Computed values

At the r2SCAN level, an In atom (bonded to 6 O; 3.71 Å from the defect) at interstitial H (charge -1; as H on metal; nearest metals Zn at 1.7 Å, In at 1.9 Å, In at 2.7 Å, In at 3.3 Å and Ga at 3.3 Å) in a-InGaZnO (In:Ga:Zn = 5:1:3) (remark: such values missed their lab check, which had only other elements; a learned potential made the glass; usually not the lowest form at this charge) shows a ¹¹⁵In nuclear quadrupole coupling constant (C_Q) of 60 MHz and an EFG asymmetry parameter η of 0.30.
According to HSE06 on r²SCAN geometries, an H atom (of a hydroxyl; nearest O at 0.983 and 1.88 Å; its O has Ga at 1.91 Å (which has 4 O), Ga at 1.93 Å (5 O)) at interstitial H (charge +1; as a hydroxyl; nearest metals Ga at 2.4 Å, Ga at 2.4 Å, Ga at 2.8 Å, Zn at 2.9 Å and Ga at 3.0 Å) in a-InGaZnO (In:Ga:Zn = 1:4:1) (remark: such values missed their lab check, which had only other elements; a learned potential made the glass) has a ²H quadrupolar coupling constant (C_Q) of 0.240 MHz and an EFG asymmetry parameter η of 0.08.
According to harmonic transition-state theory on r²SCAN+rVV10//rev-vdW-DF2, the reaction NH* → H* + N* on Al/Ni-terminated NiAl(110) precovered with 7.5 Al(CH3) per nm² (slab cell with a surface area of 0.94 nm²) (remark: the same calculation in rev-vdW-DF2 missed its lab check on clean surfaces' barriers; an adsorbed state may be short-lived; the barrier may be too high, as the path starts above the reactants' lowest state; the surface itself rearranges; the layer rearranges into a higher form than its reference, and a lower one may exist) has a log10 of the rate constant of the forward reaction in s⁻¹ at 200 °C of -17.4, a log10 of the rate constant of the forward reaction in s⁻¹ at 300 °C of -12.0 and a log10 of the rate constant of the forward reaction in s⁻¹ at 400 °C of -8.2.
At the r2SCAN level, a S_C-F_i pair in 4H-silicon carbide [P63mc, #186] (4H polytype, charge +1, Cs symmetry, local vibrational mode: the only one found about its light atoms, mostly of atoms other than the defect's F, in a phonon gap) (remark: its lab check passed, but had no case like this; further local modes may be missing) shows a mode frequency (harmonic) of 709 cm^-1 and a wavenumber ν̃ in the harmonic approximation (C-13 rather than C-12 at a site 2.29 Å away from the defect's F) of 692 cm^-1.